| crystal | symmetry | system | functional | result | lab value |
|---|---|---|---|---|---|
| wurtzstannite copper zinc silicon selenide | - | In substitutional on Zn (In_Zn), 1/4 substitution | DFT-HSE06 | calculated largest energy gap near the Fermi level 1.047 eV; calculated occupied-unoccupied gap 0.000 eV | undoped Cu2ZnSiSe4 (wurtz-stannite, Pmn21): band gap = 2.2 eV (300 K, indirect) |
| selenium disulfide | P1, No. 1 | Ga substitutional on Se (Ga_Se) (site 1 of 2), 1/12 substitution | r2SCAN0 | total spin moment m_s of the cell 1 μB; largest atomic spin magnetic moment 0.217 μB | - |
| B2 DyCd | - | (110) surface, slab thickness = 10.5 Å | DFT-PBEsol | work function 3.36 eV | - |
| Ba2V5O9 (barium vanadium oxide) | P4/mmm, No. 123 | S substitutional on O (S_O) (site 4 of 4), 1/18 substitution | r2SCAN+rVV10 | ΔE_sub 4.71 eV | - |